Crystal & Space group & Method & Result \\
\hline
MnSe$_8$Ti$_4$ & F$\bar{4}$3m, no. 216 & r²SCAN & abs(C$_Q$) for Ti 11.4 MHz; highest NQR transition frequency for Ti 2.44 MHz \\
Cl$_5$HgKMn & C2/c, no. 15 & r2SCAN+U+rVV10 & abs(C$_Q$) for Mn 12.2 MHz; highest NQR transition frequency for Mn 3.40 MHz \\
BaGaB$_4$O$_8$(OH)·H$_2$O & C2/c, no. 15 & r²SCAN & abs(C$_Q$) for Ga 8.91 MHz; highest NQR transition frequency for Ga 4.63 MHz \\
K2Ba2USe6 & C2/m & r2SCAN+rVV10 & abs(C$_Q$) for Ba 34.7 MHz; highest NQR transition frequency for Ba 17.7 MHz; main component V$_{zz}$ of the EFG tensor at U -2.08 ×10²¹ V/m²; EFG asymmetry parameter η at the U site 0.26 \\
AlCu$_2$Sc$_8$ & C2/m, no. 12 & r²SCAN & abs(C$_Q$) for Al 1.81 MHz; highest NQR transition frequency for Al 0.489 MHz \\
CsReOF6 & P21/c & r²SCAN & abs(C$_Q$) for Re 1485 MHz; highest NQR transition frequency for Re 445 MHz; main component V$_{zz}$ of the EFG tensor at O -6.86 ×10²¹ V/m²; EFG asymmetry parameter η at the O site 0.03; abs(C$_Q$) for O 4.25 MHz; highest NQR transition frequency for O 1.27 MHz \\
MnO$_6$Pt$_2$ & P$\bar{3}$1m, no. 162 & r²SCAN & abs(C$_Q$) for O 9.59 MHz; highest NQR transition frequency for O 2.86 MHz \\
LaNi2B2 & C2/c & r²SCAN & abs(C$_Q$) for Ni 13.0 MHz; highest NQR transition frequency for Ni 7.24 MHz; main component V$_{zz}$ of the EFG tensor at B 0.89 ×10²¹ V/m²; EFG asymmetry parameter η at the B site 0.59; abs(C$_Q$) for B 0.870 MHz; highest NQR transition frequency for B 0.459 MHz \\
CoHfTe2 & Cmce & r2SCAN+rVV10 & abs(C$_Q$) for Hf 1953 MHz; highest NQR transition frequency for Hf 416 MHz \\
Cs$_3$La$_3$Te$_8$U & R$\bar{3}$m, no. 166 & r2SCAN+rVV10 & abs(C$_Q$) for La 15.2 MHz; highest NQR transition frequency for La 3.26 MHz \\
SrNi$_2$(AsO$_4$)$_2$·2H$_2$O & C2/m, no. 12 & r2SCAN+U & abs(C$_Q$) for Ni 9.26 MHz; highest NQR transition frequency for Ni 4.98 MHz; main component V$_{zz}$ of the EFG tensor at As 3.44 ×10²¹ V/m²; EFG asymmetry parameter η at the As site 0.78; abs(C$_Q$) for As 25.8 MHz; highest NQR transition frequency for As 14.2 MHz \\
BiLa$_2$Pt$_4$Sb$_3$ & P$\bar{4}$m2, no. 115 & r²SCAN & abs(C$_Q$) for Bi 340 MHz; highest NQR transition frequency for Bi 56.7 MHz \\
As$_2$CaCoRh & I$\bar{4}$m2, no. 119 & r²SCAN & abs(C$_Q$) for Co 3.97 MHz; highest NQR transition frequency for Co 0.851 MHz; main component V$_{zz}$ of the EFG tensor at Rh 0.33 ×10²¹ V/m²; EFG asymmetry parameter η at the Rh site 0.30; main component V$_{zz}$ of the EFG tensor at As 12.1 ×10²¹ V/m²; EFG asymmetry parameter η at the As site 0.12 \\
CsRbGeSeS2 & C2/m & r2SCAN+rVV10 & abs(C$_Q$) for Rb 8.96 MHz; highest NQR transition frequency for Rb 4.80 MHz; main component V$_{zz}$ of the EFG tensor at Ge -8.89 ×10²¹ V/m²; EFG asymmetry parameter η at the Ge site 0.79; abs(C$_Q$) for Ge 42.2 MHz; highest NQR transition frequency for Ge 6.66 MHz \\
CaIn$_4$Mg$_2$ & I4/mmm, no. 139 & r²SCAN & abs(C$_Q$) for Mg 3.56 MHz; highest NQR transition frequency for Mg 1.07 MHz; main component V$_{zz}$ of the EFG tensor at In 3.95 ×10²¹ V/m²; EFG asymmetry parameter η at the In site 0.23; abs(C$_Q$) for In 73.7 MHz; highest NQR transition frequency for In 12.2 MHz \\
InNb$_2$Ti$_4$ & C2/m, no. 12 & r²SCAN & abs(C$_Q$) for In 221 MHz; highest NQR transition frequency for In 36.7 MHz \\